Computed values

Cu2HgSiSeTe3 [Cm] (-3.6% uniaxial strain along [100], other dimensions held) was studied in r2SCAN, where its lowest optical phonon at the zone centre (negative if imaginary) equals 33.31 cm⁻¹.
ordered IrPTe0.25S0.75 [R3] was studied in r2SCAN, where its calculated band gap equals 1.52 eV.
Sc3Ag2Al [P-3m1] was studied in GAM, where its density of states within about 0.2 eV of the Fermi level equals 1.008 states/eV per atom.
BaIrF6 [R-3m] was studied in SevenNet-0 (machine-learned potential), where its shear modulus (Hill average) equals 11.97 GPa, its Young's modulus (Hill average) equals 33.09 GPa, its elastic constant C11 equals 57.42 GPa, its elastic constant C12 equals 43.69 GPa, its elastic constant C13 equals 31.86 GPa and its elastic constant C33 equals 93.66 GPa.
Within HSE06, ordered GaP0.8Sb0.2 [Cm] is found to have a calculated band gap of 1.51 eV.
Within PBEsol, KRhS2 [R-3m] (in the AgRhS2 lattice) is found to have a density of states within about 0.2 eV of the Fermi level of 0.140 states/eV per atom.
Al3AsSb2 [P-3m1] was studied in PET-MAD-S 1.6 (machine-learned potential), where its lowest optical phonon at the zone centre (negative if imaginary) equals 65.27 cm⁻¹.
Within DD-r2SCANH, wurtzite BAs [P63mc] (+0.5% biaxial strain in the (10-10) plane) is found to have a calculated band gap of 1.77 eV. In the lab, unstrained BAs (zincblende, F-43m) shows a band gap of 1.82 eV.
Within r2SCAN+SOC, VRh [P4/mmm] is found to have a calculated band gap of 0.00 eV.
Within SCAN+rVV10, Bi3SbSe6 [Pm] is found to have a volume of 28.5 Å³/atom.
BaTiO3 [Amm2] (+1.12% shear strain between [100] and [001]) was studied in B3PW91, where its calculated smallest direct gap equals 4.565 eV. Experiment gives unstrained BaTiO3 (P4mm) a smallest direct gap of 3.05 eV (298 K, optical absorption).
Within PBEsol, B7N4P3 [I-4m2] is found to have an electron effective mass of 0.32 m_e.
AlGeS2 [R-3m] (in the AlSnS2 lattice) was studied in SCAN (remark: doubtful: the average over energy may be far from the value at the Fermi level itself, and can even change the other way), where its density of states within about 0.2 eV of the Fermi level equals 0.333 states/eV per atom.
CdHfN2 [R-3m] was studied in SevenNet-l3i5 (machine-learned potential) (remark: without LO-TO splitting), where its highest zone-center phonon equals 593 cm-1.
MnAlSn [Pnma] (under biaxial strain of +1.6% in the (001) plane) was studied in TPSS, where its calculated smallest direct gap equals 0.642 eV.
Within vdW-DF, ordered Hf0.75Ti0.25O2 [C2/m] (-2.4% biaxial strain in (001), no Poisson relaxation) is found to have a calculated smallest direct gap of 2.564 eV.
Sc6YInO12 [R-3] was studied in MACE-MPA-0 (machine-learned potential), where its shear modulus (Hill average) equals 70.06 GPa, its Young's modulus (Hill average) equals 183.5 GPa, its elastic constant C11 equals 259.4 GPa, its elastic constant C12 equals 102.0 GPa, its elastic constant C13 equals 122.9 GPa and its elastic constant C33 equals 229.8 GPa.
Within r2SCAN+rVV10, Zr2TiSe6 [C2/m] is found to have a shear modulus (Hill average) of 23.93 GPa, a Young's modulus (Hill average) of 58.47 GPa and a Poisson's ratio (Hill average) of 0.222.
Cs2KZrOBr5 [I4mm] was studied in SevenNet-l3i5 (machine-learned potential) (remark: without LO-TO splitting), where its highest zone-center phonon equals 838 cm-1.
Pb3SnSTe3 [R3m] was studied in HSE06, where its calculated band gap equals 0.75 eV.
Within CAM-B3LYP, HfZrSnS6 [Cm] (+1% biaxial strain in the (001) plane) is found to have a calculated band gap of 4.36 eV.
Within HSE06, Y2AuZn [P4/mmm] is found to have a bulk modulus of 73 GPa.
La2AuAg3 [Pmm2] (at 2 GPa) was studied in vdW-DF-cx, where its volume equals 22.5 Å³/atom.
Within r2SCAN, ordered Al0.5In0.5P0.25As0.25Sb0.5 [Fmm2] (ε = +2% along [100], all other strain components zero) (remark: without LO-TO splitting) is found to have a highest zone-center phonon of 344 cm-1.
Within WC, RuPtAl2 [P4/mmm] is found to have a density of states within about 0.2 eV of the Fermi level of 0.164 states/eV per atom and a mean Fermi velocity of 7.930 10⁵ m/s.
Within HSE06, Ba2ScBiO6 [R-3] (under biaxial strain of +1% in the (0001) plane) (remark: without LO-TO splitting) is found to have a highest zone-center phonon of 716 cm-1.
Within rVV10, ordered WReS3.5Se0.5 [P3m1] is found to have an elastic constant C33 of 57.39 GPa, an elastic constant C44 of 14.63 GPa and a Poisson's ratio (Hill average) of 0.252.
Within AM05, Hf2TiV6Mn3 [Immm] (remark: doubtful: it includes the strain energy of another functional's geometry) is found to have an energy of mixing from TiV2Mn and HfV2Mn in the Immm structure of 3.696 meV/atom.
Within PBEsol, ordered Hg0.5Zn0.5S0.75Se0.25 [R3m] (remark: without LO-TO splitting) is found to have a highest zone-center phonon of 321 cm-1.
Within HISS, Pd4Ag [R-3m] is found to have a density of states within about 0.2 eV of the Fermi level of 0.913 states/eV per atom.
Within PBEsol, ordered LuCl1.5I1.5 [P-6] (remark: without LO-TO splitting) is found to have a highest zone-center phonon of 268 cm-1.
Within rVV10, Sn3TeS2Se3 [P3m1] is found to have a density of states within about 0.2 eV of the Fermi level of 0.225 states/eV per atom.